First-principles data

AgIn5 (Cmmm) | DFT-LDA (remark: doubtful: it includes the strain energy of another functional's geometry) | formation energy: 0.05 eV per atom
CaHfNi2 (P4/mmm) | HSE06 hybrid DFT | density of states within about 0.2 eV of the Fermi level: 0.434 states/eV per atom | mean Fermi velocity: 5.930 10⁵ m/s